Calculated properties

crystal  space group  functional  E_inv (r2SCAN, negative for inverted bands) [eV]
CsRb₂Bi  Fm3̄m, No. 225  r2SCAN with spin-orbit coupling  0.65